Ca2CoOsO6 (R-3, #148); r2SCAN+rVV10; average volume per atom 11 Å3/atom
LuHfNbO6 (Pc, #7); PBEsol, harmonic; minimum PBEsol ω_opt at Γ (< 0 if imaginary) 83 cm^-1; PBEsol wavenumber of the highest mode at q = 0 with no LO-TO correction 820 cm^-1; lowest cell-doubling zone-boundary phonon frequency from PBEsol (imaginary frequencies given as negative) 41 cm^-1; largest imaginary phonon frequency from PBEsol (shown as negative, 0 if none) 0 cm^-1; highest phonon frequency calculated with PBEsol 858 cm^-1; average phonon frequency (PBEsol) 355 cm^-1
TiNbN3 (R-3, #148); DFT (r2SCAN); ε_elec from r2SCAN 14.80
CrNi3B4 (Pm, #6); DFT (r2SCAN); mass per unit volume 7.03 g/cm^3; energy above the lowest-energy combination of other phases 31 meV per atom; cohesive energy 5.56 eV/atom; DOS at EF 0.37 per eV per atom
VCrNiGa (F-43m, #216); DFT (r2SCAN); net spin moment 0.0 μB/atom
Nb2B5 (C2/m, #12); DFT (PBE); net spin moment 0.0 μB/atom
IrTe2I (Pca21, #29); hybrid DFT (HSE06); calculated electronic band gap 1.4 eV
VMnP (Pnma, #62), transition: Néel; PBE force theorem, Monte Carlo; antiferromagnetic ordering temperature T_N (force theorem) 457 K